DFT results

r2SCAN+rVV10 run on ordered Zn6Ga0.5Al1.5Sb4Te5 in P21, monoclinic finished: magnetic moment = 0.0 μB/atom
r²SCAN run on Cs3Bi2V3O12 in C2/c, monoclinic finished: magnetic moment = 0.0 μB/atom
optB86b-vdW run on Ba13O12 in Immm, orthorhombic finished: magnetic moment = 0.0 μB/atom
r2SCAN+rVV10 run on K2Cd3Te4 in Pnma, orthorhombic finished: magnetic moment = 0.0 μB/atom
r²SCAN run on ordered Na1.5Li0.5Mg2AlP3O12 in C2, monoclinic finished: magnetic moment = 0.0 μB/atom
r2SCAN+rVV10 run on PdBi2 in P4/mmm, tetragonal finished: magnetic moment = 0.0 μB/atom
r²SCAN run on CaB2C14 in Cmm2, orthorhombic finished: magnetic moment = 0.0 μB/atom
r²SCAN run on LiAuZn2 in Fm-3m, cubic finished: magnetic moment = 0.0 μB/atom
r2SCAN+rVV10 run on BaLaThCu3Bi3Sb in Cc finished: magnetic moment = 0.0 μB/atom
r²SCAN run on HfTa3Ge4As3Se in P4mm, tetragonal finished: magnetic moment = 0.0 μB/atom
r²SCAN run on YTc2Ge2 in I4/mmm, tetragonal finished: magnetic moment = 0.5 μB/atom
r²SCAN run on La3ThP4 in Pm-3m, cubic finished: magnetic moment = 0.0 μB/atom